Computed values

ZrSiO4 (zirconium orthosilicate) (space group I41/amd), O-site vacancy neighboring P incorporated on the Si sublattice (V_O–P_Si), charge -3, atom: P with 1 O at 1.68 Å and 1 Zr at 2.40 Å, part of the defect by r2SCAN ΔSCF (remark: such values missed their lab check, which had only other elements) => core-level P 2p binding-energy shift (relative to P on Si's site at charge +1) -7.28 eV, initial-state part of the P 2p shift (relative to P on Si's site at charge +1) -5.81 eV, final-state (screening) part of the P 2p shift (relative to P on Si's site at charge +1) -1.47 eV
zinc-blende indium(III) phosphide (space group F-43m), P on the In site neighboring Be incorporated on the In sublattice (P_In–Be_In), charge +1, atom: P with 4 P at 2.24 to 2.26 Å, part of the defect by r2SCAN ΔSCF (remark: such values missed their lab check, which had only other elements; one k-point can split like atoms by about 0.3 eV) => core-level P 2p binding-energy shift (relative to the perfect crystal) 3.49 eV, initial-state part of the P 2p shift (relative to the perfect crystal) 3.34 eV, final-state (screening) part of the P 2p shift (relative to the perfect crystal) 0.15 eV
cubic gallium(III) phosphide, P-site vacancy neighboring N incorporated on the P sublattice (V_P–N_P), charge +3, atom: P with 4 Ga at 2.34 to 2.41 Å, 3.8 Å from the defect by HSE06 ΔSCF on r2SCAN geometries (remark: such values missed their lab check, which had only other elements; one k-point can split like atoms by about 0.3 eV) => core-level P 2p binding-energy shift (relative to the perfect crystal) 0.98 eV